Calculated properties

one Y adatom on free-standing graphene with a V2(H)4 divacancy, i.e. one H bonded to each of the 4 rim atoms; HSE06+rVV10 on r2SCAN+rVV10 geometries (remark: not checked against measurements); permeation barrier across the sheet, referenced to the landing site: 1.96 eV; ΔE‡ for passage through the sheet from the most stable site: 2.26 eV
As-substituted Si₃Ge (P-4m2, 12.5% of the Ge sublattice, dopant concentration 1.5×10²¹ cm⁻³), non-SOC calculation, ordered alloy host at its undoped r2SCAN lattice constants, periodic neutral impurity array; TASK on r2SCAN geometries (remark: the same calculation in HSE06 missed its lab check; the sampled k-points may miss some valleys); m*e,opt of the undoped host at matched carrier density with jellium compensation: 0.450 m_0; Drude plasma frequency of the pristine host with the same electron concentration and a uniform compensating background: 2.15 eV
t-phase ZrO₂ (space group P42/nmc) with 6.25 cation% Ge, on a (111) polar-phase template at -3% epitaxial strain, in its own energetically favored orientation, one Zr₃₀Ge₂O₆₄ quasirandom configuration; r2SCAN+rVV10 (remark: the tetragonal cell is distorted, and is tetragonal only on average); volume per cation: 33.44 Å3; (σxx + σyy)/2 with z along the plane normal, tensile positive: -3.4 GPa
Cu_4 cluster on β-Si₃N₄(10-10) with 4.5 NH₂ and 4.5 NH groups per nm², energetically preferred 3D or upright adsorption geometry; r2SCAN+rVV10 (remark: may include a change of the surface itself; an atom lies within the surface); shortest Cu-Cu distance in the cluster: 2.27 Å; d_min(N_surf): 1.95 Å; cluster net charge from Bader analysis: -0.09 e; cluster-projected net spin moment, Hirshfeld scheme: 0.0 Bohr magnetons; cluster–support adhesion energy, E_adh (gas-phase cluster fixed in the adsorbed geometry as reference, positive for binding): 3.61 eV
gas-phase dissociative electron attachment e⁻ + AlMeF2 → AlF2 + CH3⁻; r2SCAN-D4//ωB97X-D3(BJ) (remark: not checked against measurements); thermochemical onset at 0 K: 3.48 eV
indium gallium zinc oxide in R3m, modeled as an ordered crystal, orientational average; HSE06 (partly with r2SCAN force constants) + Boltzmann transport (3- and 4-phonon and isotope scattering) (remark: not checked against measurements; the real, disordered material conducts heat much less well); kL (T = 300 K, boundary scattering length 20 nm): 5.90 W/mK; kL (T = 300 K, boundary scattering length 100 nm): 10.8 W/mK; kL (T = 300 K, boundary scattering length 1000 nm): 18.3 W/mK
TiN(111), with a full layer of O in the places of the next N, and H on one O in three, F atom (bonded to Ti of the surface; accepting an H bond from O) of reacted ClF3 (split into Cl (on Ti), 2 × F (on Ti) and HF (with H from the slab, with no bond to the surface)), coverage 1.08 per nm²; r2SCAN ΔSCF on r2SCAN+rVV10 geometries (remark: not checked against measurements; an idealized termination; other products may be lower); F 1s binding energy plus the adsorbate-free surface's work function, minus the mean 1s binding energy of the inequivalent F atoms bonded to Cl in gaseous ClF₃: -5.15 eV; initial-state part of the F 1s shift (relative to F bonded to Cl in gaseous ClF3, the mean over its unlike such atoms, after adding the adsorbate-free surface's work function): -2.81 eV; final-state (screening) part of the F 1s shift (relative to F bonded to Cl in gaseous ClF3, the mean over its unlike such atoms, after adding the adsorbate-free surface's work function): -2.34 eV
thermal ALD of RuAl on Al-terminated RuAl(100) from Ru(acac)2(CO)2, then Al(N(CH3)2)3, then H2, doses: 10 Pa for 2 s then 100 Pa for 10 s then 100 Pa for 10 s, with 5 s purges, acac: acetylacetonate; a mean-field microkinetic model on RPBE//rev-vdW-DF2 (worse than guessing on published processes) (remark: this model missed its lab check; the model has no sink for the precursor's carbon, so any that stays limits growth; saturation is unsure, as dense layers rebuild the surface; no growth of RuAl, with solid C favoured; that may be false, as this functional puts deposition too far uphill; the co-reactant alone keeps depositing its own metal; not yet steady); net Al loading per cycle at T = 400 °C: -0.025 atoms/nm²; net Ru loading per cycle at T = 400 °C: 0.00 atoms/nm²
a single Ru adatom on Ru(0001) with Mg in a quarter of its top layer; PBEsol (remark: the added element's arrangement is assumed); shortest distance to an Ru atom at the transition state of the lowest-barrier hop: 2.19 Å; zTS − z_top(clean) for the lowest-barrier hop: 1.28 Å; Bader charge at the saddle point of the lowest-barrier hop: -0.40 e; adatom spin moment magnitude (Hirshfeld) at the lowest-barrier hopping saddle point: 0.00 Bohr magnetons
ZnF₂(H₂O)₄(aq) = ZnF₂(OH)(H₂O)⁻ + 2 H₂O + H⁺; DLPNO-CCSD(T)/CBS//B3LYP-D4 plus ωB97M-V/SMD solvation with no outer waters and a literature proton hydration energy (remark: the same calculation in ωB97M-V/SMD missed its lab check; the method's mean absolute error on like measurements is 4.4 log units); ionisation constant pKa at 25 °C: 6.0
HfO₂-covered, indium-terminated InP(001), mean line of the regular O atoms inside the amorphous HfO2 in a stack; r2SCAN ΔSCF on HSE06 geometries (remark: one small model of the interface); energy separation between the O 1s core level and the InP VBM, after calibration to one experimental XPS peak: 529.33 eV
CCHCHCHCHCH ring adsorbed on Rh(111); rev-vdW-DF2; shortest interfacial C–Rh bond, adsorbate C to surface Rh: 1.98 Å; maximum C-C bond length within the adsorbate: 1.46 Å
oxygen-deficient, lanthanum-doped HfO₂ in the polar Pca21 structure (compensating vacancies on 1.56% of O sites, dopants on 6.25% of cation sites and filling adjacent cation layers one by one along the c axis), no applied stress or strain, modeled with a Hf₃₀La₂O₆₃ cell; PBEsol (remark: not checked against measurements); cell length a: 5.249 Å; b-axis lattice constant: 5.052 Å; c-axis lattice parameter: 5.074 Å
gaseous CoMe(CO)2, name: dicarbonyl(methyl)cobalt; ωB97M-V without VV10//ωB97X-D3(BJ) (remark: not checked against measurements); average static electronic dipole polarizability: 11.2 Å3
the first intermediate in the aqueous cleavage of the Si-O bond of Si(CH=CH2)(OH)2-OSiH3 (a cluster model of a low-k film or a silane's monolayer) by H3PO4, 3 further explicit waters, etchant at 1 mol/L, associative path; at this point: adduct; B3LYP-D4/C-PCM; d(Si–O) for the bond to the leaving group: 1.712 Å
Al7BN8 in Cm, Mg on Al's site, an ordered alloy, on the 4b site with 4 N neighbours at a mean 1.90 Å, with the pure elements as reservoirs; r2SCAN with HSE06 band edges (remark: a lower state may be missing; not checked against measurements); defect formation enthalpy with the Fermi energy at midgap: 1.82 eV; most stable charge state with the Fermi level at midgap: -1 e